{"formula": "gas-phase dissociative electron attachment e⁻ + Hf(SiH3)(NMe2)3 → Hf(NMe2)3 + SiH3⁻", "xc": "B2GP-PLYP-D3(BJ)//ωB97X-D3(BJ)", "remark": "not checked against measurements", "thermochemical threshold energy at 0 K [eV]": 1.94}
{"formula": "monoclinic ZrO₂", "case": "gallium-on-zirconium substitution neighboring a carbon-on-oxygen substitution, charge +2, at a 3-fold site of O, C1 symmetry, local vibrational mode: the highest of 2", "xc": "r²SCAN", "remark": "its lab check passed, but had no case like this", "harmonic wavenumber [cm-1]": 1206, "harmonic wavenumber (¹³C in place of ¹²C at the defect's C) [cm-1]": 1177, "harmonic wavenumber (¹⁸O in place of ¹⁶O at an O 1.34 Å from the defect's C) [cm-1]": 1193}
{"formula": "6-atom Mg cluster on H-terminated Ru(0001), H in fcc sites at full monolayer coverage", "case": "unreacted with the surface", "xc": "RPBE", "remark": "the same calculation in r2SCAN+rVV10 missed its lab check", "energy of the heaped or upright form less the flat-lying form [eV]": 0.22}
{"formula": "transition structure for MoCl₆ formation from MoCl₄ and Cl₂ by gas-phase oxidative addition", "case": "triplet path", "xc": "ωB97X-D3(BJ)", "magnitude of the imaginary frequency [cm-1]": 770, "total Hirshfeld charge on the first reactant's atoms [e]": -0.11, "net spin population on the first reactant's atoms": 1.58}
{"formula": "W", "sg": "Im-3m, No. 229", "case": "randomly distributed substitutional V on W sites, 25.0 per 100 lattice sites, atoms at rest, averaged over directions", "xc": "LDA + Kubo-Greenwood on PBEsol geometries", "remark": "the extrapolation to zero broadening is over 20% unsure; spin-orbit coupling, which is left out, would probably raise it", "residual resistivity [μΩ cm]": 3.3, "residual resistivity per defect concentration [μΩ cm per % of sites]": 0.13}
{"formula": "Ga-Zn-O in the amorphous phase (Ga:Zn at. ratio 1:5)", "case": "O atom (neighbours Ga at 1.81 Å (which has 4 O), Zn at 1.95 Å (4 O), Zn at 1.95 Å (4 O); 3.22 Å from the defect) at an O vacancy (charge 0; the missing O was bonded to 1 Ga and 3 Zn; nearest metals Zn at 1.4 Å, Zn at 1.8 Å, Zn at 1.9 Å, Ga at 3.0 Å and Zn at 3.4 Å)", "xc": "r2SCAN with a full core hole", "remark": "such values missed their lab check; a learned potential made the glass; includes a lasting rearrangement of the glass", "shift of the onset of the O K-edge absorption (relative to the same atom without the defect) [eV]": -0.48, "shift of the centroid of the O K-edge absorption (relative to the same atom without the defect) [eV]": -0.08}
{"formula": "BiSbTe3", "sg": "P2/m", "case": "interstitial Mg, an ordered alloy, with the pure elements as reservoirs", "xc": "rev-vdW-DF2 with HSE06 band edges", "remark": "an unsure finite-size correction; a lower state may be missing; not checked against measurements", "formation energy with Fermi level in mid gap [eV]": -0.74, "most stable charge with Fermi level in mid gap [e]": 2}
{"formula": "zinc-blende InP", "sg": "F-43m, No. 216", "case": "phosphorus-on-indium antisite neighboring a carbon-on-phosphorus substitution, in its lowest form at each charge", "xc": "HSE", "transition level above the valence band top at a hydrostatic volume change of -1.5% (0/-1) [eV]": 1.383, "transition level above the valence band top at a hydrostatic volume change of +1.5% (0/-1) [eV]": 1.265, "transition level above the valence band top at -2% biaxial strain in the (001) plane in the most favourable orientation (0/-1) [eV]": 1.286, "transition level above the valence band top at +2% biaxial strain in the (001) plane in the most favourable orientation (0/-1) [eV]": 1.071, "transition level above the valence band top at -1% strain under uniaxial stress along [110] in the most favourable orientation (0/-1) [eV]": 1.292, "transition level above the valence band top at +1% strain under uniaxial stress along [110] in the most favourable orientation (0/-1) [eV]": 1.296}
{"formula": "aqueous cleavage of the Si-P bond of SiH2(OH)-PH2 (a cluster model of phosphorus-doped silicon) by water (helped by H3PO4)", "case": "3 further explicit waters, etchant at 1 mol/L, associative path", "xc": "ωB97M-V/SMD//B3LYP-D4", "remark": "this method missed its lab check", "electronic energy of the reactant complex relative to the separated reactants [kJ/mol]": -37.0, "electronic energy of the first transition state relative to the separated reactants (2 H transfers) [kJ/mol]": 31.0, "electronic energy of the first intermediate relative to the separated reactants (with the bond whole) [kJ/mol]": -2.8, "electronic energy of the second transition state relative to the separated reactants (Si-O forms) [kJ/mol]": 23.0, "electronic energy of the second intermediate relative to the separated reactants (adduct) [kJ/mol]": -15.5, "electronic energy of the third transition state relative to the separated reactants (Si-P breaks and 4 H transfers) [kJ/mol]": -14.8}
{"formula": "magnesium- and niobium-codoped HfO₂, space group Pbcn (No. 60), cation-site fractions 6.25% Mg and 12.5% Nb", "case": "stress-free, one quasi-random Hf26Nb4Mg2O64 cell", "xc": "GGA-PBEsol", "remark": "not checked against measurements", "energy relative to the polar Pca21 phase [meV per formula unit]": 45.2}
{"formula": "pristine Pt(111) surface", "case": "reaction Ta(NMe2)5 → Ta(NMe2)4* + NMe2* (dissociative adsorption), 1.07 nm² cell", "xc": "r2SCAN+rVV10", "remark": "this method missed its lab check on barriers; a higher saddle may lie on the way; crowded by its periodic images; its electronic state is in doubt; the saddle covers only a later part of the step; the saddle may be that of another motion", "activation barrier (from an intermediate) [eV]": 0.06, "transition-state energy (relative to the separated reactants) [eV]": -2.21, "overall barrier (largest rise from any state to a later one) [eV]": 0.06}
{"formula": "amorphous In-Ga oxide (In:Ga = 1:5)", "case": "Ga atom (bonded to 4 O; 3.92 Å from the defect) at an O vacancy holding one H (charge -1; as H on metal; the missing O was bonded to 3 Ga; nearest metals Ga at 1.7 Å, Ga at 1.8 Å, Ga at 2.2 Å, In at 3.2 Å and Ga at 3.4 Å)", "xc": "r²SCAN", "remark": "not checked against measurements; a learned potential made the glass; metals trap two of the electrons, and in HSE06 such forms are almost never as stable as charge +1; without the cell's charged background, about 0.2 eV higher per unit of positive charge; with the core hole its sign may differ", "initial-state Ga 1s binding-energy shift (relative to its element's mean in the defect-free film) [eV]": 0.11, "initial-state Ga 1s binding-energy shift (relative to the same atom without the defect) [eV]": 0.05}
{"formula": "o-HfO₂", "sg": "Pca2₁, No. 29", "case": "missing oxygen atom neighboring a titanium-on-hafnium substitution, charge +1, spin 1/2, on the O site with 4 Hf at a mean 2.18 Å, about C1 symmetry, nucleus: Ti with 6 O at 1.91 to 2.30 Å, part of the defect and with the most spin", "xc": "HSE", "remark": "the electron may be partly the host's own", "net spin on the atom (in its Voronoi cell) [electrons]": 0.870, "net s spin on the atom (in its PAW sphere) [electrons]": 0.010, "net p spin on the atom (in its PAW sphere) [electrons]": 0.007, "net d spin on the atom (in its PAW sphere) [electrons]": 0.803}
{"formula": "non-crystalline In–Ga–Zn oxide with [In]:[Ga]:[Zn] = 2:1:3", "case": "Zn atom (bonded to 4 O; 3.75 Å from the defect) at an O vacancy (charge 0; the missing O was bonded to 3 In and 1 Zn; nearest metals In at 1.7 Å, Zn at 1.9 Å, In at 2.5 Å, In at 2.6 Å and In at 3.2 Å)", "xc": "r²SCAN", "remark": "not checked against measurements; a learned potential made the glass; includes a lasting rearrangement of the glass; with the core hole its sign may differ", "initial-state Zn 1s binding-energy shift (relative to its element's mean in the defect-free film) [eV]": 0.45, "initial-state Zn 1s binding-energy shift (relative to the same atom without the defect) [eV]": 0.13}
{"formula": "ZrSiO4", "sg": "I41/amd", "case": "interstitial Ti", "xc": "HSE", "remark": "a lower state may be missing; less sure for a partly filled d or f shell; the host's gap may be too narrow; this method missed its lab check", "transition level above valence band (+1/0) [eV]": 5.52, "transition level below conduction band (+1/0) [eV]": 0.94}
{"formula": "CaMgSi₂O₆ in the amorphous state", "case": "one H2 molecule, at one cell's bottleneck, in a ring of 2 Mg, 3 Si and 5 O atoms, centred 2.01 Å from the nearest atom of the undisturbed glass, closest contact H to O 2.16 Å, at the transition state", "xc": "r2SCAN+rVV10", "remark": "a learned potential made the glass; one of the path's saddles is unconfirmed, so the barrier may be too low", "Bader charge of the molecule [e]": -0.03, "bond length in the molecule [Å]": 0.738, "largest displacement of an atom of the glass [Å]": 0.32, "strain energy of the glass [eV]": 0.24}
{"formula": "Nb₂O₅ in the amorphous state", "case": "reaction Nb-O + H2S → Nb-SH + H-O of one molecule with one Nb-O bond, at one 2.01 Å bond picked as typical, with the attacked Nb bonded to 5 O, and the leaving O to 2 Nb at an angle of 141° to the bond", "xc": "r2SCAN+rVV10", "remark": "this method missed its lab check on reaction energies; a learned potential made the glass; the search is unsure in glasses with a metal; the attacked bond doesn't fully break", "free energy of reaction (each gas at 1 bar, 25 °C) [eV]": 1.40, "free energy of reaction (each gas at 1 bar, 400 °C) [eV]": 1.99, "free energy of reaction (each gas at 1 bar, 900 °C) [eV]": 2.72}
{"formula": "wurtzite AlN", "sg": "P63mc", "case": "S on N's site next to Si on Al's site, in its lowest form at each charge", "xc": "HSE", "remark": "the pair may not be bound; not checked against measurements", "transition level above valence band (+2/+1) [eV]": 4.17, "pressure coefficient of the transition level's height above the valence band (+2/+1) [meV/GPa]": 8, "pressure coefficient of the transition level's depth below the conduction band (+2/+1) [meV/GPa]": 36}
{"formula": "reaction Ir(EtCp)(chd)* → Ir(cyclo[CH2CHCHCHCHCH])(EtCp)* + H* on Ir(100)", "case": "chd: 1,3-cyclohexadiene", "xc": "r2SCAN+rVV10//rev-vdW-DF2", "remark": "the same calculation in rev-vdW-DF2 missed its lab check", "energy of the transition state relative to the gas-phase reactant [eV]": -1.29}
{"formula": "elementary step IrCl(CO)₃* → Ir(CO)₃* + Cl* on IrAl(110) (Al/Ir termination, H precoverage 7.8 nm⁻²)", "case": "1.02 nm² cell", "xc": "harmonic transition-state theory on optB88-vdW//rev-vdW-DF2", "remark": "the same calculation in rev-vdW-DF2 missed its lab check on clean surfaces' barriers; may be too fast, as any rise to the separated fragments isn't counted", "log10 of the reaction probability per collision from the gas (300 °C, if the layer doesn't block it)": 0.0}
{"formula": "vacant O site near the junction of Si₄O₅N₂ with the (001) surface of Si", "case": "1.3 Å into the Si from interface 2, total charge 0, reaction: Si-Si + H2 → Si-H + H-Si", "xc": "r²SCAN", "remark": "one path at one site in one model; only H's modes are counted; not checked against measurements", "zero-point correction to the forward barrier (with hydrogen) [eV]": -0.053, "zero-point correction to the forward barrier (with deuterium) [eV]": -0.037, "zero-point correction to the reverse barrier (with hydrogen) [eV]": -0.095, "zero-point correction to the reverse barrier (with deuterium) [eV]": -0.067, "zero-point correction to the reaction energy (with hydrogen) [eV]": 0.043, "zero-point correction to the reaction energy (with deuterium) [eV]": 0.030}
{"formula": "cubic Y₂O₃", "sg": "Ia-3, No. 206", "case": "hafnium-on-yttrium substitution neighboring a calcium-on-yttrium substitution, in its lowest form at each charge", "xc": "DD-r2SCAN", "remark": "the supercell may bias an open shell's anisotropy; unreliable, as a carrier is only weakly bound; not checked against measurements", "lowest principal value of the elastic dipole (positive if it expands the crystal) (charge -1, Fermi level at the valence band top) [eV]": -4.3, "middle principal value of the elastic dipole (positive if it expands the crystal) (charge -1, Fermi level at the valence band top) [eV]": -3.5, "highest principal value of the elastic dipole (positive if it expands the crystal) (charge -1, Fermi level at the valence band top) [eV]": -0.6}
{"formula": "α-cristobalite SiO₂(101) surface with 4.9 single silanol groups per nm²", "case": "Si atom (in C3H9O2Si; bonded to 2 O and C, and to O of the surface) of the adsorbed product of the step O-H* + SiMe(OMe)3 → O-SiMe(OMe)2* + MeOH, coverage 0.61 per nm²", "xc": "PBEsol ΔSCF on r2SCAN+rVV10 geometries", "remark": "its lab check passed, but had no case like this; the product may have lower forms", "core-level Si 2p3/2 binding energy (from the vacuum level of the adsorbate-free surface, calibrated to one measured line) [eV]": 108.00, "core-level Si 2p3/2 binding-energy shift (relative to the substrate's own line) [eV]": -0.40}
{"formula": "Si₀.₅Ge₀.₅(100)-(2×1):H (one H per dimer atom)", "case": "etch step (*GeH)(*Si)2SiH + Cl2(g) → (*Si)2SiHCl + *GeHCl (Cl2 breaking the Si-Ge dimer bond), at the Si that starts bonded to H at 1.49, Si at 2.35, Si at 2.36 and Ge at 2.46 Å, whose 2.46 Å bond breaks, 1.22 nm² cell", "xc": "transition-state theory on HSE06-D3(BJ)//r2SCAN+rVV10 with a ωB97M-V cluster correction", "remark": "r2SCAN+rVV10 missed its lab check on barriers; a lower path may exist; for an etchant aimed at that atom, though a free one may go elsewhere; one random arrangement of the alloy", "log10 of the rate of crossing the barrier in s⁻¹ (from the gas at 1 Torr, per free site, 25 °C)": -9.3, "log10 of the rate of crossing the barrier in s⁻¹ (from the gas at 1 Torr, per free site, 250 °C)": -4.0, "log10 of the rate of crossing the barrier in s⁻¹ (from the gas at 1 Torr, per free site, 600 °C)": -1.0, "log10 of the rate constant of crossing the barrier in s⁻¹ (from the adsorbed state, 25 °C)": -2.4, "log10 of the rate constant of crossing the barrier in s⁻¹ (from the adsorbed state, 250 °C)": 4.0}
{"formula": "cleavage of the Si-H bond of SiH(CH₃)₂-H (a cluster model of hydrogen-rich SiC or SiCO) by OH⁻ in aqueous solution", "case": "3 further explicit waters, etchant at 1 mol/L, associative path", "xc": "ωB97M-V/C-PCM//B3LYP-D4", "remark": "this method missed its lab check", "Gibbs energy barrier at 25 °C (largest rise from the reactants or any minimum reached first) [kJ/mol]": 76.6, "log10 of the Eyring rate per bond in s⁻¹ (25 °C, 1 mol/L of etchant)": -0.6}
{"formula": "gaseous GeOBr", "case": "name: bromooxogermanium", "xc": "G0W0@ωB97X-D3(BJ)//ωB97X-D3(BJ)", "remark": "not checked against measurements", "binding energy of occupied level 1 (counted from the highest, with levels of like energy grouped) [eV]": 10.3, "binding energy of occupied level 2 (counted from the highest, with levels of like energy grouped) [eV]": 10.9, "binding energy of occupied level 3 (counted from the highest, with levels of like energy grouped) [eV]": 11.3, "binding energy of occupied level 4 (counted from the highest, with levels of like energy grouped) [eV]": 11.5, "binding energy of occupied level 5 (counted from the highest, with levels of like energy grouped) [eV]": 12.0, "binding energy of occupied level 6 (counted from the highest, with levels of like energy grouped) [eV]": 12.1}
{"formula": "InGaZnO₄ in the amorphous state", "case": "O atom (neighbours Ga at 1.86 Å (which has 4 O), Zn at 2.05 Å (5 O), Zn at 2.06 Å (4 O), In at 2.20 Å (5 O); 2.38 Å from the defect) at an O vacancy with one H 2.7 Å away (charge -1; as H on metal; the missing O was bonded to 1 In and 2 Zn; the metals nearest to the vacant site are Zn at 1.2 Å, Zn at 1.8 Å, In at 2.3 Å, Ga at 2.9 Å and Ga at 2.9 Å)", "xc": "r2SCAN ΔSCF", "remark": "not checked against measurements; a learned potential made the glass; metals trap two of the electrons, and in HSE06 such forms are almost never as stable as charge +1; without the cell's charged background, about 0.2 eV higher per unit of positive charge", "core-level O 1s binding-energy shift (relative to its element's mean in the defect-free film) [eV]": 0.26}
{"formula": "diamond (C)", "case": "substitutional oxygen neighboring substitutional beryllium, net spin 0 μB at charge 0 and 1 μB at charge -1", "xc": "HSE", "remark": "other motions may carry the capture; the carrier changes its orbital on the way; such barriers missed their lab check, and real ones can be far lower", "Marcus capture barrier (electron capture at charge 0) [eV]": 0.97, "Marcus capture barrier (hole capture at charge -1) [eV]": 0.37}
{"formula": "tetragonal (P42/nmc) HfO2 with Tb on 6.25% of the cation sites and compensating vacancies on 1.56% of the O sites", "case": "stress-free, one quasi-random Hf30Tb2O63 cell", "xc": "GGA-PBEsol", "remark": "the same calculation in r2SCAN+rVV10 missed its lab check", "energy relative to the polar Pca21 phase [meV per formula unit]": 36.7}
{"formula": "an extra Ge atom in amorphous AlN", "case": "charge +2, Fermi level at mid-gap, mean over cells' lowest sites", "xc": "r2SCAN+rVV10 on r2SCAN geometries", "remark": "not checked against measurements; a learned potential made the glass", "solution energy (against bulk Ge) [eV]": 2.23, "solution energy (against a free Ge atom) [eV]": -1.82}
{"formula": "the gas-phase dissociative ionization e⁻ + Hf(NMe2)3(OEt) → Hf(NMe2)2(OEt) + NMe2⁺ (rearranged) + 2 e⁻", "xc": "r2SCAN-D4//ωB97X-D3(BJ)", "remark": "not checked against measurements", "thermochemical threshold energy at 0 K [eV]": 9.81}
{"formula": "missing O atom with 2 H atoms added, near the boundary of amorphous HfO₂ on amorphous SiO₂", "case": "0.8 Å into the amorphous SiO2 from interface 1", "xc": "HSE", "remark": "one site in one model", "net spin moment (charge state +2) [μB]": 0.00}